First-principles data

When gaseous Cr(CO)4(N2)⁺ (quartet, cation of: tetracarbonyl(dinitrogen)chromium) is calculated with ωB97X-D3(BJ) (remark: a ground state's spin is unsure), the distance from the chromium centre to a ligand carbon atom is 2.041 angstrom, the distance from the chromium centre to a ligand nitrogen atom is 2.344 angstrom, the minimum bond angle θ(C–Cr–C) is 89 deg, the largest carbon–chromium–carbon bond angle is 166 deg and the bond angle ∠(C–Cr–N) is 97 deg.